compound & symmetry & case & theory & ionization energy [eV] & expt. \\
\hline
rock salt BaS & No. 225 & (110) facet, slab thickness = 13.7 Å & PBEsol+D3(BJ) & 3.83 & BaS (cubic, Fm-3m): ionisation energy 4.9 eV (298 K, photoelectric threshold) \\